DFT results

DFT-HSE06 gives a W_Se^0 center (site 1 of 3) in hexagonal MoW3Se6Te2 [P-6m2, hexagonal] (36-atom host supercell) (remark: doubtful) a net spin moment of the cell of 0.500 μB and a largest spin moment on one atom of 0.240 μB.
RPBE gives Cu substituting for Mg in MgCdO2 [P-4m2] (1 in 8) a net spin moment of the cell of 1 μB and a largest spin moment on one atom of 0.577 μB.